Computed values

## MgZn2O3 (I4/mmm), -0.8% biaxial strain in the (001) plane
PET-MAD-S 1.6 (machine-learned potential) results
average volume per atom: 9.5 A^3/atom